Calculated properties

interstitial H near the interface of amorphous HfO2 on monolayer WSe2, 0.4 Å into the monolayer WSe2 from interface 1, bonded to 1 O at charge +1, bonded to 1 Hf at charge -1
functional: HSE06+D3(BJ)
remark: one site in one model; its depth differs with its charge; this method missed its lab check
Fermi level at the +1/-1 charge-state crossover, relative to the monolayer WSe₂ VBM: 1.32 eV
transition level below conduction band of monolayer WSe2 (+1/-1): 0.43 eV
E(+1/-1) − E_V, with E_V of amorphous HfO₂: 3.69 eV
CTL (+1/-1) depth below the a-HfO₂ CBM: 1.87 eV